First-principles data

fluorinated monoclinic HfO₂(1̄11) surface (18.3 F/nm²), surface Hf atom (bonded to 4 F and 4 O; 2.2 Å below the adsorbate-free surface's top heavy atom) beside intact adsorbed MoF6, adsorbed at a surface density of 0.76 × 10¹⁴ per cm² | PBEsol ΔSCF on r2SCAN+rVV10 geometries (remark: its lab check passed, but had no case like this; the surface is metastable, as it has a lower form; a bond of the surface opens; less sure for a transition metal in a compound) | ΔBE(Hf 4f7/2) vs. the substrate peak 0.95 eV